First-principles data

Q: What does r²SCAN, against HSE06's band edges give for P on S's site in Ag2BeSiS4 (I-4)?
A: The donor ionization energy is 2.97 eV, the EA − EV is 1.41 eV, the deepest defect transition level, from the nearer of the VBM and CBM is 1.41 eV, the acceptor-related emission peak energy is 1.75 eV and the defect capture barrier Eb (classical) is 3.58 eV.

Task: estimate the r²SCAN+rVV10 result for AgAuCuTaTe4 (P-42m).
Answer: compression modulus 30 GPa

Q: What does r²SCAN give for Nb4O19Sb4W (Cc)?
A: The volumetric mass density is 5.93 g/cm³, the signed distance to the hull of all other phases (positive above) is 7 meV/atom and the cohesive energy is 5.79 eV per atom.

Task: estimate the r²SCAN+rVV10 result for germanium(IV) sulfide (I-4).
Answer: compression modulus 12 GPa
Experiment gives GeS2 (amorphous) a bulk modulus of 13.5 GPa.

Task: estimate the r²SCAN result for Be2CaCdF8 (I-4).
Answer: volumetric mass density 4.17 g/cm³, signed distance to the hull of all other phases (positive above) 7 meV/atom and cohesive energy 4.90 eV per atom

Task: estimate the r²SCAN result for the (001) surface of monoclinic yttrium oxytungstate.
Answer: specific surface energy 1.14 J/m²

Task: estimate the r²SCAN+rVV10 result for HfO4Sn (Pnc2).
Answer: volumetric mass density 8.36 g/cm³ and cohesive energy 6.46 eV per atom

Q: What does the study of a defect in DD-RSH-CAM (with r²SCAN+rVV10's lattice and size correction) give for a vacancy on the fluorine sublattice (V_F) in AgBaFTe (P4/nmm)?
A: The DD-RSH-CAM donor ionization energy is 1.18 eV, the defect acceptor level above the VBM (DD-RSH-CAM) is 3.01 eV and the distance of the deepest anion-vacancy transition level from the closest band edge in DD-RSH-CAM is 1.18 eV.